With HSE06 hybrid DFT, we obtain for substitutional Ga on the Hf site complexed with a vacancy on the O sublattice in ordered Hf0.5Zr0.5O2 (space group Pc) (polar orthorhombic phase, Hf and Zr in alternate (001) planes, charge 0, spin 1/2, on the O site with 2 Hf and 1 Zr at a mean 2.11 Å, about C1 symmetry, nucleus: Zr with 6 O at 2.01 to 2.19 Å, 3.98 Å from the atom with the most spin) (remark: this charge is never the stable one; the isotropic part lacks core polarization) a ⁹¹Zr anisotropic hyperfine coupling constant b (A∥ = a + 2b) of -3.14 MHz.
With PBEsol on HSE06 geometries, we obtain for substitutional Pt on the Zr site in monoclinic zirconium oxide (space group P21/c) (charge -3, spin 1/2, about C1 symmetry, nucleus: Zr with 7 O at 2.08 to 2.31 Å and 1 Pt at 2.79 Å, 2.79 Å from the atom with the most spin) (remark: hardly checked against measurements for such a metal; this charge is never the stable one; the isotropic part lacks core polarization) a ⁹¹Zr anisotropic hyperfine coupling constant b (A∥ = a + 2b) of -0.56 MHz.